Calculated properties

The (11-20) surface of CoCuSn4 [R-3m] (4.4 Å film) was studied in r2SCAN+rVV10, where its calculated band gap Eg equals 0.0 eV.
Within rVV10, a two-dimensional crystal of PdPS [Pbcn] (1 layer) is found to have an ionization potential of 5.9 eV.